## V_C near the interface in SiO₂/4H-SiC model 3, with SiO₂ on both polar faces, distance 3.2 Å into the 4H-SiC layer from interface 2, 4H-SiC C-face (0001̄) / SiO₂, site with 4 bonds to Si
HSE results
remark: one site in one model; a nearby site is lower; a lower state of another sort isn't counted; includes a wider rearrangement of the stack; involves a charge that breaks a bond of the interface's own; this method missed its lab check
effective correlation energy U for defect charge q = +1: -0.28 eV